{"formula": "TaCrC", "sg": "#156", "xc": "HSE06 hybrid DFT", "remark": "doubtful: the cells may be in different spin or electronic states, so their differences needn't come from the stated change", "lowest optical-branch frequency at the BZ center (negative for an imaginary mode) [cm⁻¹]": 191.7}
{"formula": "TaIrRhZn", "sg": "#119", "case": "+0.75% uniaxial deformation along [001]", "xc": "HSE06 hybrid DFT", "calculated E_gap [eV]": 0.00}
{"formula": "MgFeNi2C", "sg": "#123", "case": "-1% uniaxial deformation along [100]", "xc": "r2SCAN meta-GGA", "remark": "doubtful", "strain energy Es [meV atom⁻¹]": 0.883, "uniaxial stress σ (positive in tension) [GPa]": -2.708}
{"formula": "TiNbRh4Al2", "sg": "#25", "xc": "GAM", "remark": "doubtful: the average over energy may be far from the value at the Fermi level itself, and can even change the other way", "average DOS within approximately ±0.2 eV of the Fermi level [states/eV per atom]": 0.741}
{"formula": "NaIrS2", "sg": "R3m", "xc": "PET-OMat-S (machine-learned potential)", "Voigt–Reuss–Hill shear modulus [GPa]": 30.40, "Hill-averaged Young's modulus [GPa]": 80.01, "C11 [GPa]": 155.1, "C12 [GPa]": 51.82, "C13 [GPa]": 21.24, "C33 [GPa]": 155.1}
{"formula": "MgZr3Pt2AuAl2", "sg": "#38", "xc": "HSE06 hybrid DFT", "calculated E_gap [eV]": 0.00}
{"formula": "Hf5TiS6", "sg": "P-62m", "case": "+2% biaxial strain in the (0001) plane, other dimensions held", "xc": "DFT (PBEsol)", "average DOS within approximately ±0.4 eV of the Fermi level [states/eV per atom]": 0.170, "strain energy Es [meV atom⁻¹]": 13.49, "average in-plane stress (tensile positive) [GPa]": 6.366}
{"formula": "ordered Sn0.5Ge0.5O2", "sg": "#30", "xc": "r2SCAN meta-GGA", "length of lattice vector a [Å]": 4.994, "unit-cell parameter b [Å]": 4.553, "c [Å]": 5.536, "D_calc [g/cm^3]": 6.736, "mean nearest-neighbor separation [Å]": 1.889}
{"formula": "MgTi2Ir", "sg": "#225", "case": "at the lattice parameters of MgSc2Ir", "xc": "DFT (PBEsol)", "average DOS within approximately ±0.2 eV of the Fermi level [states/eV per atom]": 1.320, "⟨vF⟩ [10⁵ m/s]": 1.788, "isotropically averaged Drude plasma energy [eV]": 2.571, "orientationally averaged ρλ figure of merit [10⁻¹⁶ Ω m²]": 13.97}
{"formula": "LaZr3N4", "sg": "#221", "xc": "r2SCAN meta-GGA", "Poisson's ratio (Hill)": 0.246, "longitudinal sound speed in the polycrystalline material [km/s]": 7.416, "transverse sound velocity vt of the polycrystalline aggregate [km/s]": 4.305, "θD from elastic constants [K]": 595.5}
{"formula": "AuInSn2", "sg": "P4/mmm", "xc": "vdW-DF2", "remark": "doubtful", "average DOS within approximately ±0.2 eV of the Fermi level [states/eV per atom]": 0.569, "⟨vF⟩ [10⁵ m/s]": 6.565}
{"formula": "ScIn2N3", "sg": "P-3m1", "case": "-1.5% biaxial strain in the (0001) plane, other dimensions held", "xc": "MS2", "strain energy Es [meV atom⁻¹]": 9.206, "average in-plane stress (tensile positive) [GPa]": -7.491}
{"formula": "Kr", "sg": "#194", "case": "1 GPa", "xc": "HSE06+D3", "remark": "without LO-TO splitting", "highest phonon wavenumber at q = 0 (without LO–TO splitting) [cm⁻¹]": 67}
{"formula": "TaW2ReP4", "sg": "#5", "xc": "r2SCAN meta-GGA", "average DOS within approximately ±0.2 eV of the Fermi level [states/eV per atom]": 0.393}
{"formula": "Ga2PN", "sg": "#123", "xc": "HSE06 hybrid DFT", "average DOS within approximately ±0.2 eV of the Fermi level [states/eV per atom]": 0.306, "⟨vF⟩ [10⁵ m/s]": 5.797}
{"formula": "ScVO4", "sg": "P2/c", "case": "-2.4% uniaxial strain along [010], other dimensions held", "xc": "r2SCAN meta-GGA", "mean nearest-neighbor separation [Å]": 1.820, "shortest Sc–X distance (X in the first shell) [Å]": 2.101, "maximum first-shell bond length around scandium [Å]": 2.327}
{"formula": "Cs2ScCl5", "sg": "P4/mmm", "xc": "r2SCAN meta-GGA", "remark": "doubtful", "orientationally averaged effective hole mass (harmonic average) [mₑ]": 1.895}
{"formula": "Ba2Nb2O7", "sg": "#12", "xc": "r2SCAN meta-GGA", "remark": "without LO-TO splitting", "highest phonon wavenumber at q = 0 (without LO–TO splitting) [cm⁻¹]": 890}
{"formula": "Pb4CdSTe4", "sg": "R3m", "xc": "PET-OMat-S (machine-learned potential)", "cell volume per atom [Å^3/atom]": 32.3}
{"formula": "MgZrN2", "sg": "#141", "xc": "r2SCAN meta-GGA", "calculated E_gap [eV]": 1.01}
{"formula": "Ir5ZnAl4", "sg": "#123", "xc": "r2SCAN meta-GGA", "cell volume per atom [Å^3/atom]": 13.4}
{"formula": "ordered Hf2In0.5Ga0.5N", "sg": "#187", "xc": "r²SCAN+D3(BJ)", "ΔEf [eV per atom]": -1.22}
{"formula": "Se", "sg": "#154", "xc": "PET-OMat-S+D3(BJ) (machine-learned potential)", "ΔE relative to P3121 [meV atom⁻¹]": 57.57}
{"formula": "Na2ZnGeSeS3", "sg": "#8", "case": "at the lattice parameters of Na2ZnSnSeS3", "xc": "B1WC", "calculated E_gap [eV]": 2.02}